According to r2SCAN, a vacancy of Y in cubic Y2O3 (Ia-3) (on the Y site with 6 O neighbours at a mean 2.28 Å, net spin 3 μB at charge +2 and 2 μB at charge +1) (remark: the spin is unsure; one charge would lose its carrier to a band; the host also self-traps holes; such energies were too low in their lab check) has a vertical valence-band-to-defect transition energy, initial charge +2 of 0.63 eV.
According to HISS, In on Al's site in α-Al2O3 (R-3c) (net spin 0 μB at charge 0 and 1 μB at charge -1) (remark: one charge is never the lowest (negative U); such values missed their lab check) has a vertical electron photoionization energy of the defect in charge state -1 of 2.86 eV and a vertical photoluminescence energy for hole capture at charge -1 of 6.59 eV.
At the r2SCAN level, Ba on Hf's site next to Ta on Hf's site in monoclinic HfO2 (P21/c) (net spin 1 μB at charge 0 and 0 μB at charge -1, in a metastable form at charge -1) (remark: one charge is never the lowest (negative U); the host also self-traps holes; such energies were too low in their lab check) shows a vertical valence-band-to-defect transition energy, initial charge 0 of 2.19 eV.
At the HSE06 level, Ru on the Ti site (Ru_Ti) in tetragonal SrTiO3 (net spin 1 μB at charge -1 and 0 μB at charge -2) (remark: depends on the cell's size; may include a distortion of the host itself; such energies were too low in their lab check) shows a vertical electron photoionization energy of the defect in charge state -2 of 1.26 eV and a vertical photoluminescence energy for hole capture at charge -2 of 2.10 eV.